| Formula | Space group | System | Functional | Remark | Result |
|---|---|---|---|---|---|
| one Mo adatom on Si(111):F (one F on each surface Si) | - | - | r²SCAN+rVV10 | this method missed its lab check on metal adatoms; functionals disagree on its spin; an idealized termination; one such structure, met by chance | E_ads relative to the isolated atom, incorporated or surface-restructured configuration -3.711 eV |
| decomposition of surface-bound CCHO to surface-bound CCO and hydrogen adatom on Mo(111) | - | - | r²SCAN+rVV10//rev-vdW-DF2 | the same calculation in rev-vdW-DF2 missed its lab check | transition-state energy relative to the adsorbed reactant 0.56 eV |
| amorphous 1:1:2 indium-gallium-zinc oxide | - | O atom (bonded to 2 In and 2 Zn; 3.98 Å from the defect) at an O vacancy (charge +2; the missing O was bonded to 1 In and 3 Zn; nearest metals Zn at 2.0 Å, Zn at 2.0 Å, Zn at 2.3 Å, In at 2.4 Å and In at 3.3 Å) | r2SCAN meta-GGA | not checked against measurements; a learned potential made the glass; includes a lasting rearrangement of the glass; without the cell's charged background, about 0.2 eV higher per unit of positive charge; with the core hole its sign may differ | initial-state chemical shift of the O 1s binding energy from its mean in the defect-free film 0.28 eV; initial-state contribution to the O 1s binding energy shift, referenced to the same atom with no defect present 0.15 eV |
| titanium tin carbide MAX phase | No. 194 | - | r²SCAN + Boltzmann transport | this method missed its lab check | ρ_a(295 K), phonon-limited 11.0 micro-ohm cm; electron-phonon resistivity at 295 K along [001] 27.2 micro-ohm cm; phonon-limited electrical resistivity at 295 K, averaged over directions 13.7 micro-ohm cm |
| MeSO3H adsorbed on hydroxylated anatase TiO2(001), with 4.7 terminal OH per nm² | - | not dissociated, surface concentration 0.78E14 cm-2 | RPBE-D3//r²SCAN+rVV10 | not checked against measurements; the real surface's reconstruction is left out; at best metastable, as a reacted form is lower in r2SCAN+rVV10 | ΔE_ads (negative means binding) -0.86 eV |
| cubic C (carbon) | No. 227 | nearest-neighbor N(C)–N(C) pair, charge 0, atom: C with 1 N at 1.45 Å and 3 C at 1.52 to 1.55 Å, 1.4 Å from the defect | PBEsol ΔSCF on r²SCAN geometries | such values missed their lab check | C 1s core-electron binding energy shift (ΔCEBE) relative to the pristine lattice 0.71 eV |
| orthorhombic-phase Hf0.5Zr0.5O2 with TiN(111) top and bottom electrodes and 5.6 O atoms added per nm² | - | added O atom (bonded to 4 Ti at 1.91 to 2.00 Å; 2.6 Å into the electrode from the electrode's outer plane that the polarization points towards) at interstitial O (2.6 Å into the electrode from the electrode's outer plane that the polarization points towards) in a stack | LAK ΔSCF on r²SCAN geometries | atoms' shifts narrowly missed their lab check; one small model of the interface; the oxide has a head-to-head domain wall | O 1s binding energy relative to the Fermi level, calibrated to one measured line 530.06 eV |
| gas-phase dissociation AlF3(NCMe)⁻ → AlF2(NCMe) + F⁻ | - | NCMe: acetonitrile | ωB97M-V//ωB97X-D3(BJ) | not checked against measurements | ΔE_diss(0 K) 4.82 eV |
| Ru(0001) (clean surface) | - | C atom (in C4H10AlO; bonded to 3 H and Al) of reacted AlMe2(OiPr) (split into C4H10AlO (on Ru) and CH3 (on Ru)), coverage 0.99 × 10¹⁴ cm⁻² | PBEsol ΔSCF on r²SCAN+rVV10 geometries | not checked against measurements; other products may be lower | C 1s XPS chemical shift from C bound to 3 H and one Al in gas-phase (CH3)2AlOCH(CH3)2, with the work function of the surface before adsorption added -1.14 eV |
| In at the Sn site of monolayer SnSe in its puckered, phosphorene-type phase (free-standing) | - | - | r²SCAN+rVV10 with spin–orbit coupling | one charge is never the lowest in HSE06 (negative U); such values missed their lab check | donor level (+/0) above E_v 0.46 eV; donor level (+/0) below E_c 0.84 eV; vacuum-referenced (+1/0) charge transition level -4.18 eV; acceptor level (0/-) above E_v 0.52 eV; acceptor level (0/-) below E_c 0.78 eV; vacuum-referenced (0/-1) charge transition level -4.13 eV |
| surface reaction Si2_ads → 2 Si_ads at the Al/Rh-terminated (110) surface of RhAl | - | - | optB88-vdW//rev-vdW-DF2 | not checked against measurements; an adsorbate's atoms are at most weakly bonded to each other | surface reaction energy ΔE, each adsorbate in its own cell -0.10 eV |
| (0001) surface of GaN, hydrogen-terminated away from the reaction site | - | reaction CH3* + H* → CH4(g) (recombinative desorption) at two neighbouring top atoms (B-CH3 and Ga-H), H on 3 of every 4 surface atoms, 1.05 nm² slab cell | RPBE//r²SCAN+rVV10 | not checked against measurements | energy change of reaction, final state = separated products 0.46 eV; surface reaction energy excluding product desorption 0.70 eV; energy needed to release the adsorbed product into the gas phase -0.24 eV |
| the gas-phase reaction CH3CH(CH3)NCH2 → CH3CHCH3 + CH2N | - | - | PBE0-D3(BJ) | not checked against measurements | molar reaction enthalpy at 298 K 292.5 kJ mol⁻¹; ΔS_reaction (T = 298 K, P = 1 bar) 191 J/(mol K) |
| gas-phase dissociative electron attachment e⁻ + Si(OMe)2(OEt) → Si(OMe)2 + OEt⁻ | - | - | B2GP-PLYP-D3(BJ)//ωB97X-D3(BJ) | not checked against measurements | thermodynamic energy threshold E_thr at 0 K 1.23 eV |
| amorphous In-Zn mixed oxide with a molar In-to-Zn ratio of 1:2 | - | O atom (neighbours Zn at 1.94 Å (which has 4 O), Zn at 1.94 Å (4 O), Zn at 1.99 Å (4 O), In at 2.35 Å (6 O); 2.37 Å from the defect) with the most spin in its sphere at interstitial H (charge 0; as H on metal; nearest metals Zn at 1.8 Å, Zn at 2.0 Å, In at 2.2 Å, Zn at 3.1 Å and Zn at 3.1 Å) | r2SCAN meta-GGA | a learned potential made the glass; the structure isn't a minimum in HSE06; this form is never the stable one in HSE06 | integrated s spin density within the atom's PAW sphere 0.005 electrons; spin-up minus spin-down p occupancy of the atom's PAW sphere 0.173 electrons |
| low-density amorphous InGaZnO4 (4.75 g/cm³) | - | O atom (bonded to 2 In and 1 Zn; 3.59 Å from the defect) at an O vacancy holding one H (charge +1; as H on metal; the missing O was bonded to 2 Ga and 1 Zn; nearest metals Zn at 2.0 Å, Ga at 2.5 Å, Ga at 3.3 Å, In at 3.6 Å and In at 3.7 Å) | r2SCAN meta-GGA | such values missed their lab check; a learned potential made the glass; includes a lasting rearrangement of the glass | ¹⁷O quadrupole coupling C_Q (eQV_zz/h) 5.49 MHz; η (EFG) 0.57 |
| cubic NiAl (nickel monoaluminide) | No. 221 | point defect Au(Ni) | r2SCAN meta-GGA | not checked against measurements | heat of solution of gold (references: bulk Au and bulk Ni) 1.17 eV |
| Cu(100) slab, initially bare, with H surface coverage of 15.8 atoms per square nanometre | - | cell area 1.01 nm² | r²SCAN+rVV10 | a rebuilt layer, which a real surface needn't reach | Q_Bader (mean) of added H bound to 3 Cu -0.31 e; r(H-Cu), average bond length for added H atoms bonded to 3 Cu 1.710 angstrom |
| vapor-phase ligand metathesis of MoO2F2 with SiH2Cl2 giving MoO2ClF and SiH2ClF | - | - | transition-state theory with Eckart tunneling on ωB97M-V//ωB97X-D3(BJ) | not checked against measurements | log10(k_∞/k_coll) at 100 °C -12.2; log10(k_∞/k_coll) at 200 °C -10.8; log10(k_∞/k_coll) at 300 °C -9.8; log10(k_∞/k_coll) at 400 °C -9.2 |
| Ta(CH3)4Cl on Al-terminated Al3Ta(110) | - | - | r²SCAN+rVV10//rev-vdW-DF2 | the same calculation in rev-vdW-DF2 missed its lab check | formation energy w.r.t. Ta(s) + CH4(g) + HCl(g) + H2(g) 1.23 eV |
| gas-phase dissociative ionization e⁻ + Mg(tBu)Cl → Mg(tBu) + Cl⁺ + 2 e⁻ | - | - | CCSD(T)//ωB97X-D3(BJ) | not checked against measurements | thermodynamic energy threshold E_thr at 0 K 17.72 eV |
| β-silicon nitride | - | nearest-neighbor V(N)–Mg(Si) pair, lowest-energy structure taken separately for each charge | HSE06 hybrid DFT | not checked against measurements | relaxation volume for q = -2, E_F at the VBM 7.2 Å³; relaxation volume for q = -2, E_F at the CBM 2.8 Å³ |
| an isolated pair of neutral Si and S atoms | - | lowest electronic state found, classical scattering by the repulsive part of the potential, by centre-of-mass energy | scalar-relativistic MP2 | not checked against measurements; less sure, as one determinant describes the pair poorly | momentum-transfer cross section at 3000 eV 0.297 Å² |
| Ta(110)/wz-Al0.67Sc0.33N(0001)/Ta(110) heterostructure under short-circuit conditions | - | 8 cation planes thick, ordered alloy with zigzag chains of the rarer cation, bcc Ta strained to fit the film, single domain | r²SCAN+rVV10 | not checked against measurements | minimum in-plane principal strain applied to the electrode to match the film (positive for tension) 2.8 %; maximum principal strain of the electrode matched to the film (tensile positive) 5.2 % |
| monoclinic hafnia | - | point defect Be(i), in the lowest-lying minimum on its diffusion path | r2SCAN meta-GGA | a rival form or path lies close; not checked against measurements | lowest eigenvalue of the elastic dipole tensor in charge state +2, with the Fermi level at the VBM (positive for lattice expansion) -3.7 eV; middle eigenvalue of the elastic dipole tensor, charge state +2, E_F at the valence band maximum (positive for lattice expansion) 2.9 eV; P_1 in the +2 charge state for E_F = E_v (elastic dipole principal values ordered P_1 ≥ P_2 ≥ P_3, positive for dilatation of the crystal) 13.7 eV |
| gas-phase reaction La(Me-amd)3 + H2O → La(OH)(Me-amd)2 + HMe-amd | - | Me-amd: N,N'-dimethylacetamidinato | ωB97M-V//PBE0-D3(BJ) | not checked against measurements | enthalpy change of the reaction at 298 K 4.7 kJ mol⁻¹; Gibbs free energy of reaction at 298 K and 1 bar -1 kJ mol⁻¹; Gibbs free energy of reaction at 500 K and 1 bar -8 kJ mol⁻¹; Gibbs free energy of reaction at 700 K and 1 bar -15 kJ mol⁻¹ |
| HfSiO4 | I41/amd | interstitial Ga, in the lowest form on its migration path | HSE06 hybrid DFT | not checked against measurements | relaxation volume for q = +1, E_F at the VBM 12.2 Å³; relaxation volume for q = +1, E_F at the CBM 16.1 Å³ |
| gas-phase protolysis Ir(acac)(CO)2 + HCl → IrCl(CO)2 + Hacac | - | Hacac: acetylacetone (enol), acac: acetylacetonate | r²SCAN-D4//ωB97X-D3(BJ) | the same calculation in ωB97M-V missed its lab check on transition metals' reaction enthalpies | ΔH of reaction at 298 K 81.4 kJ mol⁻¹ |
| the gas-phase reaction FeCpCl(CO)2 → FeCp(CO)2 + Cl | - | - | ωB97M(2)//PBE0-D3(BJ) | - | bond dissociation enthalpy at 298 K 318.3 kJ mol⁻¹ |
| the aqueous cleavage of the Si-O bond of Si(OSiH3)(OH)2-OSiH3 (a cluster model of SiO2) by H2O2 (keeping its O-O bond) | - | 3 further explicit waters, etchant at 1 mol/L, associative path | DLPNO-CCSD(T)/CBS//B3LYP-D4 plus ωB97M-V/SMD solvation | this method missed its lab check | ΔG‡(25 °C, largest rise from reactants or any earlier minimum) 92.3 kJ mol⁻¹; base-10 logarithm of the per-bond Eyring rate in s⁻¹ at 25 °C and an etchant concentration of 1 mol L⁻¹ -3.4 |
| the gas-phase protolysis NbF5 + (CH3)3CNH2 → Nb((CH3)3CNH)F4 + HF | - | - | ωB97M-V//ωB97X-D3(BJ) | this method missed its lab check on activation energies; the saddle lies below the separated products | activation enthalpy ΔH‡ at 298 K for the singlet pathway from isolated reactants 33.2 kJ mol⁻¹ |
| Si substituting for Al at the Σ5 (310)[001] symmetric tilt grain boundary in CsCl-type RuAl | - | one solute atom per 0.84 nm² | GGA-PBEsol | not checked against measurements | energy change on moving the solute from a substitutional site in bulk RuAl to the most stable segregation site -0.27 eV |